Calculated properties

WC predicts that AuCrS2 (R-3m) (-1% biaxial strain in the (10-10) plane) has a largest on-site spin moment of 2.845 Bohr magnetons.
PBEsol predicts that CaIrGaAl (R3m) has a Debye characteristic temperature from elastic data of 292.0 K.
r2SCAN gives FeSc5Po6 (P-31m, trigonal) (remark: not the ground state) an electronic density of states near the Fermi level (within about 0.4 eV) of 0.701 states/eV per atom, a DOS spin polarization near EF of -17.87 % and a largest on-site spin moment of 2.978 Bohr magnetons.
LAK predicts that FeCrF6 (R-3, rhombohedral) (remark: not the ground state) has a largest on-site spin moment of 4.320 Bohr magnetons.
SCAN+rVV10 gives BiLa3O6 (R-3, rhombohedral) a mean atomic volume of 17.9 Å3/atom.
PBEsol predicts that PbAgCl3 (Pm, monoclinic) has a Voigt–Reuss–Hill shear modulus of 3.85 GPa, a VRH-averaged elastic modulus E of 10.78 GPa, a Poisson's ratio (Hill) of 0.399, a longitudinal acoustic velocity (polycrystalline average) of 2.262 km s⁻¹ and a transverse acoustic velocity vT in polycrystalline form of 0.929 km s⁻¹.
PBEsol predicts that Cu2LiAu (P4/mmm, tetragonal) has an intrinsic resistivity at 300 K of 4.0 micro-ohm cm.
SCAN predicts that Mg2Hf4CN (P-3m1) has an electronic density of states near the Fermi level (within about 0.2 eV) of 0.510 states/eV per atom.